DFT results

formula  space group  system  functional  volume [Å3/atom]
RbBaAs  F-43m  -  DFT-LDA  38.8
ordered Bi2Se0.5Te2.5  R-3m  +1.6% [1-100] uniaxial strain  r²SCAN+rVV10  34.1
BeLi2Br4  I-42m  -  r2SCAN meta-GGA  26.3
Be2Zn3S4Te  R3m  -  PET-OMAD-S (machine-learned potential)  18.8
Sc3FeO  Pm-3m  biaxial ε_∥ = -0.5%, (111) plane  PET-OMat-S (machine-learned potential)  17.3
Y2Pt3NiAl2  P3m1  -  r²SCAN+rVV10  18.0
YTeBr  Pmmn  biaxial ε_∥ = -1%, (001) plane  r²SCAN+rVV10  34.2
PbCd2SSe2  P3m1  -  DFT-LDA  22.7
MgTiF6  R-3  -  r2SCAN meta-GGA  14.1
TlPS2Se2  C2  -  PET-OMAD-S+D3(BJ) (machine-learned potential)  24.1
Be4IrAl  F-43m  -  MS0  9.4
Mg7Sn  P-6m2  -  SCAN  22.4